Calculated properties

rMS-RPBEl run on LaCu2BiO2Se2 (P4mm), +1% biaxial strain in the (100) plane finished: strain-induced change in total energy = 1.205 meV/atom, half-trace of the in-plane stress tensor (compression negative) = 1.435 GPa
TM run on GaAlB2N4 (Cm), -2.4% biaxial strain in the (100) plane (remark: doubtful: the cell isn't fully relaxed) finished: strain-induced change in total energy = 19.18 meV/atom, half-trace of the in-plane stress tensor (compression negative) = -15.95 GPa
PBEsol run on SrClBr (R-3m), +0.5% biaxial strain in the (11-20) plane finished: strain-induced change in total energy = 0.210 meV/atom, half-trace of the in-plane stress tensor (compression negative) = 0.222 GPa
Hartree-Fock run on MgCd4S2Se3 (R3m), -4.5% uniaxial strain along [0001], other dimensions held finished: strain-induced change in total energy = 17.12 meV/atom, uniaxial stress σ (positive in tension) = -4.258 GPa
PBEsol run on In5GaAs2Sb4 (C2), +4.5% biaxial strain in the (001) plane finished: strain-induced change in total energy = 29.01 meV/atom, half-trace of the in-plane stress tensor (compression negative) = 3.042 GPa
PBEsol run on MgZn2S2Se (P3m1), -1% biaxial strain in the (0001) plane finished: strain-induced change in total energy = 1.866 meV/atom, half-trace of the in-plane stress tensor (compression negative) = -1.299 GPa
LDA run on GaBP2 (P-4m2), +2.4% biaxial strain in the (110) plane, other dimensions held finished: strain-induced change in total energy = 15.32 meV/atom, half-trace of the in-plane stress tensor (compression negative) = 6.402 GPa
GFN1-xTB (tight binding) run on B2NP (P3m1), +2% biaxial strain in the (10-10) plane finished: strain-induced change in total energy = 12.18 meV/atom, half-trace of the in-plane stress tensor (compression negative) = 10.43 GPa
PBEsol run on Ta3Pd2 (I4/mmm), -1% biaxial strain in the (001) plane (remark: doubtful) finished: strain-induced change in total energy = 3.079 meV/atom
PBEsol run on CdZn3Se3Te (Cm), -3% uniaxial strain along [001] finished: strain-induced change in total energy = 4.080 meV/atom, uniaxial stress σ (positive in tension) = -1.698 GPa
CHGNet 0.3.0 (machine-learned potential) run on Pt4AlGa3Ge4 (P-43m), -2% uniaxial strain along [001] finished: strain-induced change in total energy = -0.219 meV/atom, uniaxial stress σ (positive in tension) = 0.265 GPa
PET-OMat-S (machine-learned potential) run on CdB2PbO6 (R-3), -1.2% biaxial strain in the (10-10) plane finished: strain-induced change in total energy = 1.885 meV/atom, half-trace of the in-plane stress tensor (compression negative) = -2.132 GPa
B3LYP+SOC run on IrN2 (P21/c), -1.5% uniaxial strain along [100] finished: strain-induced change in total energy = 4.943 meV/atom, uniaxial stress σ (positive in tension) = -11.35 GPa
r2SCAN+D4 run on rock-salt CaO (Fm-3m), +1.8% shear strain between [110] and [001] finished: strain-induced change in total energy = 1.104 meV/atom, shear stress τ = 1.436 GPa
MACE-MPA-0 (machine-learned potential) run on AgAlS2 (P3m1), +3.38% shear strain between [0001] and [11-20] finished: strain-induced change in total energy = 1.092 meV/atom, shear stress τ = 0.249 GPa
WC run on Ga2AlN2P (Imm2), +0.5% biaxial strain in the (100) plane finished: strain-induced change in total energy = 0.619 meV/atom, half-trace of the in-plane stress tensor (compression negative) = 1.495 GPa